HfIrCu4 in F-43m | SG4 | D(E) averaged from about 0.4 eV below to about 0.4 eV above EF 0.618 states/eV per atom